Calculated properties

With LAK on r²SCAN geometries, we obtain for an O atom (bonded to 1 In and 2 Ga at 1.87 to 2.09 Å) in amorphous InGaZnO₄ cooled from the melt at 270 K/ps (non-defective cell, melt-quench realization 4) (remark: such values missed their lab check; a learned potential made the glass) a ¹⁷O QCC (C_Q) of 4.65 MHz.